Computed values

crystal; system; theory; remark; Ga 2p EB(defective) − EB(pristine) in the initial-state picture for an atom 1.8 Å from the defect centre [eV]; Ga 2p ΔBE (initial state, defective minus perfect crystal, 2-atom average at 2.2 Å from the defect center) [eV]; Ga 2p ΔBE (initial state, defective minus perfect crystal, 2-atom average at 2.8 Å from the defect center) [eV]; Ga 2p EB(defective) − EB(pristine) in the initial-state picture for an atom 3.0 Å from the defect centre [eV]; Ga 2p EB(defective) − EB(pristine) in the initial-state picture for an atom 3.3 Å from the defect centre [eV]; Ga 2p EB(defective) − EB(pristine) in the initial-state picture for an atom 3.9 Å from the defect centre [eV]
gallium nitride; complex of a P substitutional on N and F in an interstitial position, charge -1; r2SCAN; such values missed their lab check, which had only other elements; -0.52; -0.34; -0.59; -0.31; -0.30; -0.16